Simulation summary

At the PBE level, the (010) surface plane of ordered Zr0.5Ti0.5O2 in P2_12_12, #18 (7.7 Å thick) shows a mean distance to the nearest neighbour of 1.927 Å, a distance between the film's outermost nuclei of 6.725 Å and a shortest distance between two atoms of 1.817 Å.
According to PBEsol, the (11-20) surface plane of alpha-AlLiO2 in R-3m, #166 (11.2 Å thick) has a mean distance to the nearest neighbour of 1.895 Å, a distance between the film's outermost nuclei of 9.828 Å and a shortest distance between two atoms of 1.764 Å.